Calculated properties

Crystal  Space group  Method  Remark  Total magnetic moment per atom [μB/atom]
Ba2B3S6Br  R-3c  DFT-HSE06  -  0.00
TiRh2As  Fm-3m  DFT-PBEsol  -  0.00
BiGaCl6  P1  r2SCAN+rVV10  -  0.00
Ra2SmTaO6  Fm-3m  DFT-r2SCAN  4f moments left out  0.00
Lu4RuOs  P4/mmm  DFT-r2SCAN  -  0.00
Ca2NF  Fd-3m  DFT-r2SCAN  -  0.00
LaIrSi  I4_1md  DFT-PBE  -  0.00
KGeBrCl2  Pna2_1  r2SCAN+rVV10  -  0.00
SrSmO(BO3)  Amm2  DFT-PBEsol  4f moments left out  0.00
CsCl-type LiHg  Pm-3m  r2SCAN+rVV10  -  0.00
BaNb2O6  C2/m  r2SCAN+rVV10  -  0.00
SrI2  Pbcn  r2SCAN+rVV10  -  0.00
SnNb2O6  R3m  r2SCAN+rVV10  -  0.00
LiCaAl3N4  I4_1/a  DFT-r2SCAN  -  0.00
LiBe2O2  R-3m  r2SCAN+rVV10  -  0.00
HfTiNCl2  P3m1  r2SCAN+rVV10  the magnetic order is undecided  0.00